DFT results

We ran WC on neutral Sb on the In site (site 3 of 3) in monoclinic Al5In3P6Sb2 (space group Cm, monoclinic) (supercell of 48 atoms) and found that its density of states within about 0.4 eV of the Fermi energy is 0.097 states/eV per atom.